DFT results

Compound, System, Functional, Remark, Result
amorphous SiO₂ film surface with an areal OH density of 4.1/nm², "reaction Al(iBu)3 → AlC8H18* + C4H9* (Al(iBu)3 = triisobutylaluminium), 1.45 nm² cell, gas at 10 Pa", transition-state theory on r²SCAN+rVV10, "this method missed its lab check on sticking probabilities; one patch of a glass that a learned potential made; the product can fall back, so it assumes a further step that takes 1 s; the slab has a lower form; with estimated vibrations", "lg(r_net / s⁻¹) per site, competing pathways excluded, T = 150 °C -2.6; lg(r_net / s⁻¹) per site, competing pathways excluded, T = 250 °C -1.5; lg(r_net / s⁻¹) per site, competing pathways excluded, T = 350 °C -1.9; lg(r_net / s⁻¹) per site, competing pathways excluded, T = 450 °C -2.9"
W(110) (clean surface), "reaction HfCp(NMe2)3 → C11H22HfN3* + H* (by C-H scission; HfCp(NMe2)3 = (cyclopentadienyl)tris(dimethylamido)hafnium) at a full inhibitor layer of butanal (bound by butanal → C4H7O* + ½ H2; 4.0 per nm²), less one molecule per cell,, 1.48 nm² cell, gas at 10 Pa", transition-state theory on rev-vdW-DF2//r²SCAN+rVV10, not checked against measurements; other bonds change too; with estimated vibrations, "lg(r_net / s⁻¹) per site, competing pathways excluded, T = 150 °C -2.8; lg(r_net / s⁻¹) per site, competing pathways excluded, T = 250 °C -3.6; lg(r_net / s⁻¹) per site, competing pathways excluded, T = 350 °C -4.1"
Ru(0001) (clean surface), "reaction Ru(EtCp)2 → C14H17Ru* + H* (by C-H scission; Ru(EtCp)2 = bis(ethylcyclopentadienyl)ruthenium) at a full inhibitor layer of trimethylamine (bound by NMe3 → C3H8N* + ½ H2; 3.2 per nm²), less one molecule per cell,, 1.57 nm² cell, gas at 10 Pa", transition-state theory on rev-vdW-DF2//r²SCAN+rVV10, not checked against measurements; assumes that the H is carried off; with estimated vibrations, "lg(r_net / s⁻¹) per site, competing pathways excluded, T = 150 °C 4.1; lg(r_net / s⁻¹) per site, competing pathways excluded, T = 250 °C 3.7; lg(r_net / s⁻¹) per site, competing pathways excluded, T = 350 °C 3.0"
a-Si₃N₄ surface bearing 4.3 NH₂ groups and 4.3 NH groups per nm², "reaction N-H* + TiCl4 → N-TiCl3* + HCl at a full inhibitor layer of acetic acid (bound by AcOH + NH2* → C2H3O2* + NH3; 4.3 per nm²), less one molecule per cell,, 1.16 nm² cell, gas at 10 Pa", transition-state theory on rev-vdW-DF2//r²SCAN+rVV10, not checked against measurements; its edge-sharing tetrahedra may be unusually reactive; one patch of a glass that a learned potential made; the slab has a lower form; with estimated vibrations, "lg(r_net / s⁻¹) per site, competing pathways excluded, T = 150 °C -1.7; lg(r_net / s⁻¹) per site, competing pathways excluded, T = 250 °C -0.7; lg(r_net / s⁻¹) per site, competing pathways excluded, T = 350 °C -0.6"
amorphous HfO₂ film surface with an areal OH density of 6.7/nm², "reaction OH* + iPrOH → OiPr* + H2O (iPrOH = isopropanol), 1.19 nm² cell, gas at 10 Pa", transition-state theory on rev-vdW-DF2//r²SCAN+rVV10, this method missed its lab check on sticking probabilities; one patch of a glass that a learned potential made, "lg(r_net / s⁻¹) per site, competing pathways excluded, T = 150 °C 3.8; lg(r_net / s⁻¹) per site, competing pathways excluded, T = 250 °C 3.7; lg(r_net / s⁻¹) per site, competing pathways excluded, T = 350 °C 3.6; lg(r_net / s⁻¹) per site, competing pathways excluded, T = 450 °C 3.4"
amorphous Al2O3 with 7.2 OH per nm², "reaction O-H* + Hf(OiPr)4 → O-Hf(OiPr)3* + iPrOH (Hf(OiPr)4 = tetraisopropoxohafnium), 2.22 nm² cell, gas at 10 Pa", transition-state theory on rev-vdW-DF2//r²SCAN+rVV10, this method missed its lab check on sticking probabilities; a higher saddle may lie on the way; an upper limit; includes a surface proton's move; no saddle was found; one patch of a glass that a learned potential made; the slab has a lower form, "lg(r_net / s⁻¹) per site, competing pathways excluded, T = 150 °C 4.1; lg(r_net / s⁻¹) per site, competing pathways excluded, T = 250 °C 4.1; lg(r_net / s⁻¹) per site, competing pathways excluded, T = 350 °C 4.0; lg(r_net / s⁻¹) per site, competing pathways excluded, T = 450 °C 4.0"
Cu(111) (clean surface), "reaction Hf(NMe2)4 → C8H23HfN4* + H* (by C-H scission; Hf(NMe2)4 = tetrakis(dimethylamido)hafnium) at a full inhibitor layer of butyl(dimethylamino)dimethylsilane (bound by SiMe2(nBu)(NMe2) → SiC8H20N* + ½ H2; 1.3 per nm²), less one molecule per cell,, 1.48 nm² cell, gas at 10 Pa", transition-state theory on optB88-vdW//r²SCAN+rVV10, not checked against measurements; assumes that the H is carried off; no path to this product was searched; with estimated vibrations, "lg(r_net / s⁻¹) per site, competing pathways excluded, T = 150 °C 0.0; lg(r_net / s⁻¹) per site, competing pathways excluded, T = 250 °C -1.1; lg(r_net / s⁻¹) per site, competing pathways excluded, T = 350 °C -1.7"
"TiN (100), bare", "reaction RuO4 → RuO3* + O* at a full inhibitor layer of pyridine (bound by pyridine → C5H4N* + ½ H2; 4.5 per nm²), 1.78 nm² cell, gas at 10 Pa", transition-state theory on r²SCAN+rVV10, "not checked against measurements; from a constrained structure, not a true saddle; its electronic state is in doubt; other bonds change too; the adsorbed precursor is ionized, so this holds only at about one per cell; with estimated vibrations", "lg(r_net / s⁻¹) per site, competing pathways excluded, T = 150 °C 4.3; lg(r_net / s⁻¹) per site, competing pathways excluded, T = 250 °C 4.3; lg(r_net / s⁻¹) per site, competing pathways excluded, T = 350 °C 4.2"